{"compound": "palladium monosilicide", "space_group": "Pnma", "system": "MnP-type structure, axes b < a < c, in tension along [001], other stresses relaxed", "method": "r2SCAN meta-GGA", "remark": "this method missed its lab check", "ideal tensile strength (ITS, first local maximum in true stress) [GPa]": 11.7, "ratio of theoretical strength to Young's modulus (σth/E)": 0.085}
{"compound": "indium(III) phosphide", "space_group": "F4̄3m", "system": "ordered alloy with Mn on 1 of 8 In sites, neutral In7MnP8 cell of symmetry F-43m, in tension along [111], other stresses relaxed", "method": "RPBE", "remark": "not checked against measurements; earlier instabilities weren't tested", "ideal tensile strength (ITS, first local maximum in true stress) [GPa]": 9.69, "engineering strain at the peak of the tensile stress–strain curve [%]": 16.3, "solute-induced relative change in the host's ideal strength in tension [%]": 4.2}
{"compound": "a perfect crystal of fcc Cu", "system": "pulled normal to (114) at 0 K with the lateral lattice held and no shear, in its smallest cell, which allows no slip", "method": "DFT (PBEsol)", "remark": "not checked against measurements", "theoretical tensile strength from the maximum of the normal stress–strain curve [GPa]": 24.9}
{"compound": "interstitial N at the Σ5 (310)[001] symmetric tilt grain boundary in bcc Mo", "system": "one N atom per 0.31 nm² of boundary, pulled along its normal at 0 K with the lateral lattice held, 52-site bicrystal 5.2 Å across at its narrowest with boundaries 13 Å apart", "method": "r2SCAN meta-GGA", "remark": "not checked against measurements; usually a few % past an instability", "theoretical tensile strength from the maximum of the normal stress–strain curve [GPa]": 26.0}
{"compound": "W", "space_group": "Pm-3n", "system": "A15 structure, in tension along [110], other stresses relaxed", "method": "DFT (PBEsol)", "remark": "the same calculation in r2SCAN missed its lab check; in r2SCAN an instability sets in before the peak", "ideal tensile strength (ITS, first local maximum in true stress) [GPa]": 35.3}
{"compound": "ruthenium metal", "space_group": "P6₃/mmc", "system": "ordered alloy with As on 1 of 16 Ru sites, neutral Ru15As cell of symmetry P-6m2, in tension along [0001], other stresses relaxed", "method": "DFT (PBEsol)", "remark": "not checked against measurements; earlier instabilities weren't tested; the pure host has one before its peak", "ideal tensile strength (ITS, first local maximum in true stress) [GPa]": 36.1, "engineering strain at the peak of the tensile stress–strain curve [%]": 11.2, "solute-induced relative change in the host's ideal strength in tension [%]": -24.3}